[r2SCAN] Zn3Ga2Al2 (space group P-1): maximum ρλ over the transport axes = 12.7 ×10⁻¹⁶ Ω m²
[r2SCAN] GaAuMg (space group Pnma): maximum ρλ over the transport axes = 16.1 ×10⁻¹⁶ Ω m²
[r2SCAN] InNi4La2P3 (space group P-4m2): maximum ρλ over the transport axes = 25.7 ×10⁻¹⁶ Ω m²
[r2SCAN+rVV10] TiBaTe3 (space group C222_1): maximum ρλ over the transport axes = 200 ×10⁻¹⁶ Ω m²
[r2SCAN] Ga2Ni4Y2La (space group C2/m): maximum ρλ over the transport axes = 28.8 ×10⁻¹⁶ Ω m²
[r2SCAN] Ga3InSr2 (space group Fmmm): maximum ρλ over the transport axes = 34.3 ×10⁻¹⁶ Ω m²
[r2SCAN] AlFeMnMoV (space group R3m): maximum ρλ over the transport axes = 181 ×10⁻¹⁶ Ω m²
[r2SCAN] LaMg2Sn2 (space group I4/mmm): maximum ρλ over the transport axes = 25.8 ×10⁻¹⁶ Ω m²
[r2SCAN] ZnCu2MgSr (space group Imm2): maximum ρλ over the transport axes = 14.0 ×10⁻¹⁶ Ω m²
[r2SCAN] Al3Ni4Ge (space group R3): maximum ρλ over the transport axes = 18.0 ×10⁻¹⁶ Ω m²
[r2SCAN] PuAlB4 (space group Pbam): maximum ρλ over the transport axes = 501 ×10⁻¹⁶ Ω m²
[r2SCAN] AlGa2Ca6 (space group Immm): maximum ρλ over the transport axes = 40.2 ×10⁻¹⁶ Ω m², current spin polarization = -4 %
[r2SCAN+U] Ni2Fe3SnP6O24 (space group R3): maximum ρλ over the transport axes = 152 ×10⁻¹⁶ Ω m², current spin polarization = -4 %
[r2SCAN] RhRu4Y5 (space group P4/mmm): maximum ρλ over the transport axes = 14.8 ×10⁻¹⁶ Ω m²
[r2SCAN] Pt5Rh5Fe2 (space group C2/m): maximum ρλ over the transport axes = 18.7 ×10⁻¹⁶ Ω m²
[r2SCAN+rVV10] RbYAuTe3 (space group Cmcm): maximum ρλ over the transport axes = 806 ×10⁻¹⁶ Ω m²